Simulation summary

[SevenNet-l3i5 (machine-learned potential)] Mg₃In₂O₆ (R3m): bulk modulus K = 115 GPa